DFT results

Q: What does Stillinger-Weber (force field) give for Hg2SSe [P-4m2] (-0.5% biaxial strain in the (001) plane)?
A: The energy difference ΔE with respect to the unstrained lattice is 0.287 meV/atom and the mean in-plane stress σ_∥ (positive = tensile) is -0.349 GPa.

Q: What does PBEsol give for Ag2CO3 [P2_1/m, no. 11] ([010] axis strained by -2.4%, remaining dimensions unchanged)?
A: The energy difference ΔE with respect to the unstrained lattice is 4.183 meV/atom and the applied uniaxial stress (σ > 0 for tension) is -4.211 GPa.

Task: estimate the PET-OMat-S+D3(BJ) (machine-learned potential) result for In3P2As [P3m1, no. 156] (+1.5% biaxial strain parallel to (0001), zero out-of-plane strain).
Answer: energy difference ΔE with respect to the unstrained lattice 5.212 meV/atom and mean in-plane stress σ_∥ (positive = tensile) 2.038 GPa

Task: estimate the PET-OMat-S (machine-learned potential) result for HfTiO4 [C2, no. 5] ((001) biaxial strain, ε = -2%).
Answer: energy difference ΔE with respect to the unstrained lattice 6.823 meV/atom and mean in-plane stress σ_∥ (positive = tensile) -4.188 GPa

Task: estimate the PBEsol result for CdZnO2 [P3m1, no. 156] (uniaxial strain ∥ [0001]: -0.75%).
Answer: energy difference ΔE with respect to the unstrained lattice 0.277 meV/atom and applied uniaxial stress (σ > 0 for tension) -0.801 GPa

Task: estimate the PET-MAD-S 1.6 (machine-learned potential) result for TaNbMoP3 [Amm2] (-2% uniaxial strain along [100]).
Answer: energy difference ΔE with respect to the unstrained lattice 5.629 meV/atom and applied uniaxial stress (σ > 0 for tension) -5.821 GPa

Q: What does MACE-MPA-0 (machine-learned potential) give for RhCo2Pt3 [P4/mmm, no. 123] (uniaxial strain ∥ [100]: +1%)?
A: The energy difference ΔE with respect to the unstrained lattice is 1.247 meV/atom and the applied uniaxial stress (σ > 0 for tension) is 2.786 GPa.

Q: What does MACE-MPA-0 (machine-learned potential) give for cubic SrTiO3 ([110] axis strained by +2.4%, remaining dimensions unchanged)?
A: The energy difference ΔE with respect to the unstrained lattice is 6.700 meV/atom and the applied uniaxial stress (σ > 0 for tension) is 7.112 GPa.

Task: estimate the vdW-DF2 result for K2ClBr [R-3m, no. 166] (-3% biaxial strain parallel to (0001), zero out-of-plane strain).
Answer: energy difference ΔE with respect to the unstrained lattice 8.589 meV/atom and mean in-plane stress σ_∥ (positive = tensile) -1.411 GPa

Q: What does PBE+D3(BJ) give for WMo2ReS8 [Pmm2, no. 25] (uniaxial strain ∥ [001]: -1.5%)?
A: The energy difference ΔE with respect to the unstrained lattice is 2.422 meV/atom and the applied uniaxial stress (σ > 0 for tension) is -2.972 GPa.

Task: estimate the PBEsol result for B31 NiSi ((001) biaxial strain, ε = +1.6%).
Answer: energy difference ΔE with respect to the unstrained lattice 5.393 meV/atom and mean in-plane stress σ_∥ (positive = tensile) 4.555 GPa

Q: What does MACE-MPA-0 (machine-learned potential) give for Cd3HgTe4 [Cm, no. 8] ((100) biaxial strain, ε = +1%)?
A: The energy difference ΔE with respect to the unstrained lattice is 1.462 meV/atom and the mean in-plane stress σ_∥ (positive = tensile) is 0.632 GPa.

Q: What does PET-OMat-S (machine-learned potential) give for Cs2CdPbBr6 [Fm-3m, no. 225] ((001) biaxial strain, ε = -2%)?
A: The energy difference ΔE with respect to the unstrained lattice is 4.782 meV/atom and the mean in-plane stress σ_∥ (positive = tensile) is -1.020 GPa.

Task: estimate the SevenNet-l3i5+D3(BJ) (machine-learned potential) result for greenockite (CdS) (+2% biaxial strain parallel to (10-10), zero out-of-plane strain).
Answer: energy difference ΔE with respect to the unstrained lattice 7.738 meV/atom and mean in-plane stress σ_∥ (positive = tensile) 2.357 GPa

Task: estimate the GFN1-xTB (tight binding) result for InGaPAs [P3m1, no. 156] ([1-100]–[11-20] shear strain: +5.4%).
Answer: energy difference ΔE with respect to the unstrained lattice 6.069 meV/atom and shear stress σ_s 1.488 GPa

Task: estimate the PET-OMat-S (machine-learned potential) result for Ta3Ge2Si4 [C2, no. 5] (uniaxial strain ∥ [100]: +2%).
Answer: energy difference ΔE with respect to the unstrained lattice 5.251 meV/atom and applied uniaxial stress (σ > 0 for tension) 5.285 GPa

Q: What does SevenNet-l3i5 (machine-learned potential) give for a sheet of VSeTe (ε_biax = +1% in plane)?
A: The energy difference ΔE with respect to the unstrained lattice is 1.886 meV/atom and the mean in-plane stress (σ_xx + σ_yy)/2 (negative in compression) is 0.856 N/m.

Q: What does r2SCAN give for Ba2LaSbO6 [R-3, no. 148] ((0001) biaxial strain, ε = +2%)?
A: The energy difference ΔE with respect to the unstrained lattice is 8.451 meV/atom and the mean in-plane stress σ_∥ (positive = tensile) is 4.171 GPa.

Task: estimate the PBE result for GeSiC2 [P3m1, no. 156] ((0001) biaxial strain, ε = +2%).
Answer: energy difference ΔE with respect to the unstrained lattice 13.80 meV/atom and mean in-plane stress σ_∥ (positive = tensile) 9.457 GPa

Q: What does PET-OMat-S (machine-learned potential) give for L12 Fe3Pt [Pm-3m] (+1% uniaxial strain along [001])?
A: The energy difference ΔE with respect to the unstrained lattice is 0.241 meV/atom and the applied uniaxial stress (σ > 0 for tension) is 0.591 GPa.

Task: estimate the PET-OMAD-S (machine-learned potential) result for CdZnSn2O6 [R3, no. 146] ((0001) biaxial strain, ε = -0.8%).
Answer: energy difference ΔE with respect to the unstrained lattice 1.533 meV/atom and mean in-plane stress σ_∥ (positive = tensile) -2.536 GPa

Q: What does rigid-ion Morse (force field) give for MgZnO2 [R3m, no. 160] ((0001) biaxial strain, ε = +1.6%)?
A: The energy difference ΔE with respect to the unstrained lattice is 4.379 meV/atom and the mean in-plane stress σ_∥ (positive = tensile) is 3.623 GPa.

Q: What does PBE give for Ti8Si7Ge [P2/m, no. 10] (uniaxial strain ∥ [100]: -2.4%) (remark: doubtful)?
A: The energy difference ΔE with respect to the unstrained lattice is 2.270 meV/atom.

Task: estimate the PET-MAD-S 1.6+D3(BJ) (machine-learned potential) result for BaTiO3 [Amm2] (-2.4% biaxial strain in the (001) plane, other dimensions held).
Answer: energy difference ΔE with respect to the unstrained lattice 18.12 meV/atom and mean in-plane stress σ_∥ (positive = tensile) -10.09 GPa

Q: What does CHGNet 0.3.0 (machine-learned potential) give for Zn2ScAl3O8 [R-3m, no. 166] ((0001) biaxial strain, ε = +0.8%)?
A: The energy difference ΔE with respect to the unstrained lattice is 1.029 meV/atom and the mean in-plane stress σ_∥ (positive = tensile) is 1.956 GPa.

Q: What does MACE-MPA-0 (machine-learned potential) give for AlIn2GaO6 [R3, no. 146] ((0001) biaxial strain, ε = -3%)?
A: The energy difference ΔE with respect to the unstrained lattice is 24.83 meV/atom and the mean in-plane stress σ_∥ (positive = tensile) is -12.21 GPa.

Task: estimate the EAM (force field) result for NiAgCu2 [R3m, no. 160] (uniaxial strain ∥ [0001]: -2%).
Answer: energy difference ΔE with respect to the unstrained lattice 2.488 meV/atom and applied uniaxial stress (σ > 0 for tension) -2.952 GPa

Q: What does SevenNet-l3i5 (machine-learned potential) give for rhombohedral Al4C3 (+3.6% biaxial strain parallel to (11-20), zero out-of-plane strain)?
A: The energy difference ΔE with respect to the unstrained lattice is 35.46 meV/atom and the mean in-plane stress σ_∥ (positive = tensile) is 12.65 GPa.

Task: estimate the WC result for α-Si3N4 [P31c] (+2.4% biaxial strain in the (0001) plane) (remark: doubtful: it includes the strain energy of another functional's geometry).
Answer: energy difference ΔE with respect to the unstrained lattice 8.097 meV/atom

Q: What does LDA give for La2Pt3Pd3 [P-4m2, no. 115] ((100) biaxial strain, ε = +1%)?
A: The energy difference ΔE with respect to the unstrained lattice is 2.075 meV/atom and the mean in-plane stress σ_∥ (positive = tensile) is 1.803 GPa.

Q: What does r2SCAN+D3(BJ)-ATM+SOC give for ZrTaNbVC4 [R3m, no. 160] ((0001) biaxial strain, ε = +2%) (remark: doubtful: it includes the strain energy of another functional's geometry)?
A: The energy difference ΔE with respect to the unstrained lattice is 8.757 meV/atom.

Task: estimate the MACE-MPA-0+D3(BJ) (machine-learned potential) result for HfZrO4 [P-4m2] (-1% uniaxial strain along [001]).
Answer: energy difference ΔE with respect to the unstrained lattice 1.054 meV/atom and applied uniaxial stress (σ > 0 for tension) -3.039 GPa